GaTiTaO₆ in P4₂nm, tetragonal, at 7.5 GPa by GGA-PBE -> harmonic average of the effective mass of holes over crystal directions 1.808 m_0
Cs3CuF5 in P4/mbm by GGA-PBE (remark: doubtful) -> harmonic average of the effective mass of holes over crystal directions 2.609 m_0